DFT results

cobalt trichloride (P-31m, #162), sheet, number of layers: 3 / r2SCAN+rVV10 / electron affinity: 5.45 eV
La2SbO2 (I4/mmm) / OFR2 / density of states within about 0.2 eV of the Fermi level: 0.181 states/eV per atom
GeHf4N2P (P-6m2, #187), (11-20) face, 4.9 Å slab / v2-sregTM / density of states within about 0.2 eV of the Fermi level: 0.379 states/eV per atom
InPd5 (R32, #155), neutral interstitial B, 24-atom simulation cell, Pd-rich chemical potentials / rev-vdW-DF2 (remark: doubtful: it includes the strain energy of another functional's geometry) / defect formation energy: 0.19 eV
HfNi2As2 (P-3m1), (11-20) surface, 7.9 Å film / HSE06 / density of states within about 0.2 eV of the Fermi level: 0.341 states/eV per atom
Cu2Ni5Ti (I4/mmm, #139), (100) face, 5.4 Å slab / r²SCAN / mean distance to the nearest neighbour: 2.437 Å / distance between the film's outermost nuclei: 3.625 Å / shortest distance between two atoms: 2.406 Å
Cs2CrF6 (Fm-3m), (110) surface, 6.3 Å film / HSE06 / calculated band gap: 3.16 eV
MoCu (P4/mmm), (110) surface, 9.1 Å film / HISS / work function: 3.98 eV
Cr3Si-type Nb3Pt, Ru-for-Pt substitution, doped with 12.5% ruthenium / r²SCAN / density of states within about 0.4 eV of the Fermi level: 0.978 states/eV per atom
SrPbAl2O6 (Fm-3m) / HSE06 / bulk modulus: 174 GPa
AsCuO2 (P-1, #2), sheet, number of layers: 2 / rVV10 / mean distance to the nearest neighbour: 1.844 Å / height between the outermost atoms: 5.414 Å / mean spacing of the layers: 3.846 Å
magnesium carbodiimide (R-3m, #166) / HSE06 (remark: doubtful: it includes the strain energy of another functional's geometry) / energy of formation: -0.68 eV per atom [measured: formation enthalpy = -60.3 kcal/mol (298 K)]
CN2Ti2V (I4mm, #107), O-for-C substitution, 1 out of 5 / MGGAC / density of states within about 0.4 eV of the Fermi level: 0.400 states/eV per atom / spin polarisation near the Fermi level: 22.17 % / net spin moment of the cell: 7.559 μB / largest spin moment on one atom: 1.704 μB
Al3CoIr2NiSc (Cm, #8) / SevenNet-0 (machine-learned potential) (remark: doubtful) / volume: 13.8 Å³ per atom
AgBaNaSe4Sn (I-4, #82), Ca-for-Na substitution, 1 out of 4 / HSE06 (remark: doubtful: it includes the strain energy of another functional's geometry) / substitution energy: -0.10 eV
Nb4Cr4Sn (Imm2) / PET-OMat-S (machine-learned potential) / energy of formation: 0.11 eV per atom